Calculated properties

With PBEsol ΔSCF on r2SCAN+rVV10 geometries, we obtain for a surface As atom (bonded to 3 Ga, and to Si of the adsorbate; 0.4 Å below the adsorbate-free surface's top heavy atom) beside reacted Si2Cl6 (split into Cl5Si2 (on As) and Cl (on Ga)) on bare GaAs(110) (coverage 0.74 per nm²) (remark: its lab check passed, but had no case like this; other products may be lower) an As 3d5/2 binding energy shift relative to the substrate peak of 0.45 eV.